Simulation summary

CaTiRhAgBi3 [Pmm2] by r2SCAN → formation energy per atom -0.47 eV atom⁻¹
IrRuO3 [P1] by r2SCAN → formation energy per atom -0.93 eV atom⁻¹
Zr5O3 [P-62m] by r2SCAN → formation energy per atom -2.12 eV atom⁻¹
Ba2CoCu2N2 [Cmce] by PBEsol → formation energy per atom -0.28 eV atom⁻¹
Mn3Si6O16 [P1] by r2SCAN+U+rVV10 → formation energy per atom -2.77 eV atom⁻¹
brookite TiO2 [Pbca] by r2SCAN+rVV10 → formation energy per atom -3.38 eV atom⁻¹; vs experimental value: formation enthalpy -941.8 kJ/mol (brookite, 298 K)
MnRbO2 [I-42d] by r2SCAN+U → formation energy per atom -1.79 eV atom⁻¹
Ga2Mg2O5 [C2/m] by r2SCAN → formation energy per atom -2.47 eV atom⁻¹
InN [F-43m] by r2SCAN+rVV10 → formation energy per atom -0.14 eV atom⁻¹; vs experimental value: InN (P63mc): formation enthalpy -4.8 kcal/mol (298 K)
MgV3N4 [P63/mmc] by r2SCAN → formation energy per atom -1.23 eV atom⁻¹
CrB2 [R-3m] by r2SCAN → formation energy per atom -0.34 eV atom⁻¹; vs experimental value: CrB2 (P6/mmm): formation enthalpy -0.43323 eV/atom (298 K)
AgCu3S8 [R-3] by r2SCAN+rVV10 → formation energy per atom -0.17 eV atom⁻¹
CrC3O6 [Cmcm] by r2SCAN+U+rVV10 → formation energy per atom -1.30 eV atom⁻¹
Bi2Ge2S5 [P-3m1] by r2SCAN+rVV10 → formation energy per atom -0.30 eV atom⁻¹
inverse spinel Ga2FeO4 [Imma] by r2SCAN+U → formation energy per atom -1.98 eV atom⁻¹
CuLaO3 [Pm-3m] by r2SCAN → formation energy per atom -2.25 eV atom⁻¹